* TaZrMn4 (F-43m): PBEsol V/N 13.3 Å^3/atom
* HfZn3 (P4/mmm): vdW-DF3-opt2 (remark: doubtful) average electron speed at the Fermi level 6.637 10⁵ m/s